Computed values

crystal	space group	method	atomic volume [Å³ per atom]
intermetallic Ni3Au2AgGa2	Amm2	GGA-PBEsol	14